At the r2SCAN on HSE06 geometries level, B in an interstitial position (Bᵢ) in alpha-quartz silica in P3₂21, #154 (charge +2, spin 1/2, about C1 symmetry, nucleus: O with 2 Si at 1.61 to 1.62 Å, 3.14 Å from the atom with the most spin) (remark: this charge is never the stable one; in a test radical the isotropic part was over 25% off the all-electron value) shows a ¹⁷O Fermi contact term of -17.7 MHz and an A_dip(¹⁷O) (A∥ = A_iso + 2A_dip) of -2.37 MHz.

At the r2SCAN on HSE06 geometries level, Cu incorporated on the Hf sublattice (CuHf) in monoclinic hafnium oxide in P2₁/c, #14 (charge 0, spin 1/2, about C1 symmetry, nucleus: O with 3 Hf at 2.07 to 2.15 Å, 2.66 Å from the atom with the most spin) (remark: a lower, rearranged state exists; in a test radical the isotropic part was over 25% off the all-electron value) shows a ¹⁷O Fermi contact term of -6.63 MHz and an A_dip(¹⁷O) (A∥ = A_iso + 2A_dip) of -5.94 MHz.